Computed values

We ran DFT (r2SCAN) on an O atom (bonded to 2 In and 1 Ga; 3.54 Å from the defect) at an O vacancy (charge 0; the missing O was bonded to 3 In and 1 Zn; nearest metals In at 1.7 Å, Zn at 1.9 Å, In at 2.5 Å, In at 2.6 Å and In at 3.2 Å) in amorphous In-Ga-Zn oxide (In:Ga:Zn = 2:1:3) (remark: not checked against measurements; a learned potential made the glass; includes a lasting rearrangement of the glass; with the core hole its sign may differ) and found that its initial-state O 1s binding-energy shift (relative to its element's mean in the defect-free film) is 0.32 eV and its initial-state O 1s binding-energy shift (relative to the same atom without the defect) is 0.25 eV.
When an O atom (bonded to 3 Ga; 3.60 Å from the defect) at an O vacancy (charge +2; the missing O was bonded to 2 In and 2 Ga; nearest metals Ga at 2.0 Å, Ga at 2.1 Å, In at 2.4 Å, In at 2.5 Å and Ga at 3.2 Å) in amorphous In-Ga-O with In:Ga = 1:1 is calculated with DFT (r2SCAN) (remark: not checked against measurements; a learned potential made the glass; without the cell's charged background, about 0.2 eV higher per unit of positive charge; with the core hole its sign may differ), the initial-state O 1s binding-energy shift (relative to its element's mean in the defect-free film) is 0.69 eV and the initial-state O 1s binding-energy shift (relative to the same atom without the defect) is 0.49 eV.
When an O atom (bonded to 3 In; 3.41 Å from the defect) at an O vacancy with one H 2.1 Å away (charge -1; as H on metal; the missing O was bonded to 3 In and 1 Zn; the metals nearest to the vacant site are In at 1.6 Å, In at 1.8 Å, Zn at 2.4 Å, In at 2.8 Å and In at 3.5 Å) in amorphous In-Ga-Zn oxide (In:Ga:Zn = 10:1:1) is calculated with DFT (r2SCAN) (remark: not checked against measurements; a learned potential made the glass; it may ionize in a larger cell; metals trap two of the electrons, and in HSE06 such forms are almost never as stable as charge +1; without the cell's charged background, about 0.2 eV higher per unit of positive charge; with the core hole its sign may differ), the initial-state O 1s binding-energy shift (relative to its element's mean in the defect-free film) is -0.72 eV and the initial-state O 1s binding-energy shift (relative to the same atom without the defect) is 0.09 eV.
When an O atom (bonded to 1 In and 2 Zn; 2.94 Å from the defect) at an O vacancy with one H 3.9 Å away (charge -1; as H on metal; the missing O was bonded to 1 In and 3 Zn; the metals nearest to the vacant site are Zn at 1.5 Å, Zn at 1.7 Å, Zn at 1.8 Å, Zn at 2.6 Å and Zn at 2.9 Å) in amorphous In-Zn-O with In:Zn = 1:3 is calculated with DFT (r2SCAN) (remark: not checked against measurements; a learned potential made the glass; metals trap two of the electrons, and in HSE06 such forms are almost never as stable as charge +1; without the cell's charged background, about 0.2 eV higher per unit of positive charge; with the core hole its sign may differ), the initial-state O 1s binding-energy shift (relative to its element's mean in the defect-free film) is -0.49 eV and the initial-state O 1s binding-energy shift (relative to the same atom without the defect) is 0.04 eV.